Sr-Ca-Zn-Ga compound SrCaZnGa (F-43m) by SevenNet-0 (machine-learned potential) => bulk modulus B_0 32 GPa
Ca2 Cu4 S3 Se1 (Cm) by PET-MAD-S 1.6 (machine-learned potential) => bulk modulus B_0 75 GPa
Cd6 S2 Se3 Te1 (P31m) by PET-MAD-S 1.6 (machine-learned potential) => bulk modulus B_0 50 GPa
Pd10ZnIn (C2/m) by MACE-MPA-0 (machine-learned potential) => bulk modulus B_0 145 GPa
Mg-Zr-Ir-Tl compound MgZrIrTl (F-43m) by SG4 => bulk modulus B_0 139 GPa
Al1 La1 O1 Te2 (Pca2_1) by MACE-MPA-0 (machine-learned potential) => bulk modulus B_0 42 GPa
HfPdZnSi2 (hafnium palladium zinc silicide) (I-4m2) by DFT-PBEsol => bulk modulus B_0 158 GPa
BAl4As4Sb (I-4m2) by DFT-PBEsol => bulk modulus B_0 74 GPa
BeHg2S3 (beryllium mercury sulfide) (Imm2) by PET-OMat-S (machine-learned potential) => bulk modulus B_0 59 GPa
Zr6GaSi (zirconium gallium silicide) (Pm-3) by DFT-PBEsol => bulk modulus B_0 114 GPa
Al2 As1 O8 V1 (F-43m) by DFT-PBEsol => bulk modulus B_0 200 GPa
copper indium telluride (R3m) by DFT-PBEsol => bulk modulus B_0 49 GPa; vs experiment: CuInTe2 (chalcopyrite, I-42d): bulk modulus 45.4 GPa
Bi1 Ge1 Se3 (R-3) by rVV10 => bulk modulus B_0 31 GPa
CuAgHgI4 (I-4) by HISS => bulk modulus B_0 13 GPa
TiW4 (R-3m) by EAM (force field) => bulk modulus B_0 239 GPa
NaGaPbO4 (sodium gallium lead oxide) (I-4) by MACE-MPA-0 (machine-learned potential) => bulk modulus B_0 44 GPa